Computed values

molybdenum at the coincidence interface joining Ru(0001) to β-Si3N4(0001), one solute per 1.58 nm² of interface, lattice-matched at 25:3 surface cells with a 30° twist, mismatch strain of 2.6% and 2.6% taken up by Si3N4 | r²SCAN (remark: this method missed its lab check; an idealized interface, with no sites tried inside the Si3N4; may not be fully relaxed) | Rice-Wang change in work of separation per solute atom, solute on the Ru fracture surface (negative if embrittling): 0.09 eV | change in work of separation per unit area (solute on the Ru fracture surface): 0.01 J m-2
Cl-doped Σ7 (321)[-111] symmetric tilt grain boundary in fcc Rh, 1 solute atom per 0.81 nm² | r²SCAN (remark: only its sign was checked against measurements; the host has moments that may be an artifact) | change in ideal work of separation per segregant atom, Rice-Wang thermodynamic model, segregant at its most favourable site on either fracture surface (negative if embrittling): -3.61 eV | change in work of separation per unit area (solute at its most stable site on either fracture surface): -0.71 J m-2
Re at the Σ5 symmetric tilt grain boundary with [001] tilt axis and (210) GB plane in bcc Mo, 1 solute atom per 0.89 nm² | RPBE (remark: only its sign in r2SCAN was checked against measurements) | Rice-Wang change in cleavage work per impurity atom (negative when embrittling), impurity left in place on cleavage: 0.27 eV
Ru substituting for Al at the Σ5 (310)[001] symmetric tilt grain boundary in θ-CuAl2, one solute atom per 0.91 nm² | PBEsol (remark: not checked against measurements) | Rice-Wang change in cleavage work per impurity atom (negative when embrittling), impurity left in place on cleavage: 0.54 eV
Bi-doped Cu Σ5 (210)[001] symmetric tilt grain boundary (fcc), 1 solute atom per 0.86 nm² | r²SCAN (remark: only its sign was checked against measurements) | change in ideal work of separation per segregant atom, Rice-Wang thermodynamic model, segregant at its most favourable site on either fracture surface (negative if embrittling): -1.96 eV | change in work of separation per unit area (solute at its most stable site on either fracture surface): -0.37 J m-2
S substituting for Al at the Σ7 (321)[-111] symmetric tilt grain boundary in CsCl-type NiAl, one solute atom per 0.92 nm² | r²SCAN (remark: not checked against measurements) | change in ideal work of separation per segregant atom, Rice-Wang thermodynamic model, segregant at its most favourable site on either fracture surface (negative if embrittling): -1.84 eV | change in work of separation per unit area (solute at its most stable site on either fracture surface): -0.32 J m-2 | E_seg^FS (substitutional in bulk NiAl → lowest-energy site on either fracture surface, negative = bound): -3.08 eV
fcc Ir Σ3(111)[1-10] symmetrical tilt grain boundary with F solute, 1 solute atom per 0.77 nm² | RPBE (remark: only its sign in r2SCAN was checked against measurements) | Rice-Wang change in cleavage work per impurity atom (negative when embrittling), impurity left in place on cleavage: -2.72 eV
B at the coincidence interface of Rh(111) with N-terminated WC-type TaN(0001), one solute atom per 1.00 nm², matched at 16:13 surface cells, rotated by 13.9°, TaN strained by 1.5% and 1.5% | PBEsol (remark: the same calculation in r2SCAN missed its lab check; an idealized interface, with no sites tried inside the TaN; the fracture surfaces are metastable) | Rice-Wang change in work of separation per solute atom, solute on the Rh fracture surface (negative if embrittling): -0.04 eV